Calculated properties

compound  system  theory  remark  result
R-type WSi$_2$N$_4$ bilayer with AbBcBbA BcCaCcB stacking  biaxial strain of -2%, stacking sequence read from the bottom up, capital letters denote anions  r²SCAN+rVV10  not checked against measurements  interlayer separation measured between the facing planes of atoms 2.997 angstrom; electrostatic potential offset between vacuum plateaus (top minus bottom) 106.3 mV; interlayer shear frequency ω$_S$ in the rigid-layer model 14.6 cm⁻¹; out-of-plane rigid-layer mode frequency 28.2 cm⁻¹; avg. ESP at upper-layer atoms minus avg. ESP at lower-layer atoms 103.4 mV; 2D electron density lost by the bottom layer to the top layer -2.11 ×10¹² cm⁻²
SnSSe on ZrSe$_2$ with the Se plane at the interface (Se-Sn-S upward), AbC AbC stacking  stacking listed bottom to top, anions in uppercase, layers strained to a common in-plane lattice constant  rev-vdW-DF2  not checked against measurements; sensitive to the choice of valence shells  interlayer separation measured between the facing planes of atoms 2.986 angstrom